First-principles data

Within DFT-HSE06, the (F_i–C_O) defect complex in α-quartz SiO2 (charge 0, spin 1/2, about C1 symmetry, nucleus: O with 2 Si at 1.61 to 1.62 Å, 2.74 Å from the atom with the most spin) is found to have an isotropic ¹⁷O hyperfine coupling a of -9.27 MHz, an axial ¹⁷O hyperfine coupling b (A∥ = a + 2b) of -2.16 MHz, a quadrupole coupling eQVzz/h of ¹⁷O of -5.15 MHz, a field-gradient asymmetry η of 0.20, a net spin on the atom (in its Voronoi cell) of 0.013 electrons and a net s spin on the atom (in its PAW sphere) of 0.001 electrons.
the reaction Ir(cod)Cp(g) + 1/4 CH3OH(g) → Ir(s) + cod(g) + CpH(g) + 1/4 CO(g) (cod: 1,5-cyclooctadiene) was studied in CCSD(T) with measured sublimation enthalpies, where its reaction enthalpy at 298 K equals 0.64 eV.
Within B2GP-PLYP-D3(BJ)//ωB97X-D3(BJ), the gas-phase electron–ZnFCl collision process yielding the ZnCl⁺ fragment ion, a neutral F atom and 2 free electrons (remark: not checked against measurements) is found to have a thermochemical threshold energy at 0 K of 14.04 eV.
An ordered monolayer of the thiol C6H5F9S (R-SH → RS* + ½ H2, R = 1H,1H,2H,2H-perfluorohexyl) on pristine Cu(111) (3.04 molecules per nm², 1 per cell) was studied in rev-vdW-DF2 (remark: this kind of calculation missed its lab check; without the metal adatoms that real thiolates bind; such changes were mostly too negative), where its change in work function on coating equals 0.00 eV.
Ti(NH)Cl4 adsorbed on the N/Ti termination of TiN(100) was studied in rev-vdW-DF2, where its net Bader charge on the adsorbate equals -1.41 e, its work function change on adsorption (one adsorbate per 1.07 nm²) equals 2.11 eV and its highest harmonic wavenumber of the adsorbate equals 3411 cm-1.
gaseous AlCpI2 was studied in PBE0-D3(BJ), where its shortest Al-C distance (centre to ligand) equals 2.214 Å, its longest Al-C distance (centre to ligand) equals 2.234 Å, its Al-I distance (centre to ligand) equals 2.517 Å, its intrinsic atomic orbital charge on the central Al equals 0.78 e and its Bader charge on the central Al equals 2.27 e.
The reaction TiCl2* + F* + SiCl4(g) → TiCl3* + SiFCl3(g) at a top Ti atom (originally bonded to 4 O and 2 F) on fluorinated anatase TiO2(101) at an F density of 10.3 per nm² (1.16 nm² cell) was studied in r2SCAN+rVV10 (remark: not checked against measurements; a state may be metastable), where its reaction energy of the ligand's uptake equals 0.99 eV.
Within RPBE, a Si dangling bond (backed by two Si and one Ge, a centre of the Pb family) near the interface of SiO2/Si0.75Ge0.25(001) strained to Si (0.9 Å into the Si0.75Ge0.25 from interface 1, total charge 0, reaction: Si-Cl + H2O → Si-OH + HCl) (remark: one path at one site in one model; not checked against measurements) is found to have an energy of the initial state relative to the neutral passivated site alone and H2O in the gas of 0.84 eV, an energy of the transition state relative to the neutral passivated site alone and H2O in the gas of 1.47 eV and an energy of the final state relative to the neutral passivated site alone and H2O in the gas of 1.35 eV.
CNH2 adsorbed on Si-terminated hexagonal MoSi2(10-11) was studied in rev-vdW-DF2, where its net Bader charge on the adsorbate equals -0.70 e, its work function change on adsorption (one adsorbate per 1.07 nm²) equals -0.83 eV and its highest harmonic wavenumber of the adsorbate equals 3455 cm-1.
Within DFT-r2SCAN, an O atom (bonded to 1 In and 2 Ga; 3.92 Å from the defect) at an O vacancy holding one H (charge -1; as H on metal; the missing O was bonded to 2 In and 1 Zn; nearest metals In at 1.6 Å, In at 2.1 Å, In at 2.2 Å, Zn at 2.6 Å and Zn at 3.1 Å) in amorphous indium gallium zinc oxide with an atomic ratio of In:Ga:Zn = 3:1:1 (remark: such values missed their lab check; a learned potential made the glass; it may ionize in a larger cell; metals trap two of the electrons, and in HSE06 such forms are almost never as stable as charge +1) is found to have a quadrupole coupling C_Q of ¹⁷O of 3.28 MHz and a field-gradient asymmetry η of 0.37.
CCCC on Rh(211) was studied in optB88-vdW//rev-vdW-DF2 (remark: the same calculation in rev-vdW-DF2 missed its lab check), where its formation energy (against CH4(g) and H2(g)) equals 5.89 eV.
Within DFT-r2SCAN, an O atom (bonded to 1 In and 2 Ga; 2.91 Å from the defect) at an O vacancy holding two H (charge +2; as one H on metal and a hydroxyl; the missing O was bonded to 2 In and 2 Ga; nearest metals Ga at 1.8 Å, In at 2.0 Å, Ga at 2.4 Å, In at 2.6 Å and In at 3.7 Å) in a-InGaZnO4 model prepared by cooling at 270 K/ps (remark: such values missed their lab check; a learned potential made the glass) is found to have a quadrupole coupling C_Q of ¹⁷O of 5.09 MHz and a field-gradient asymmetry η of 0.39.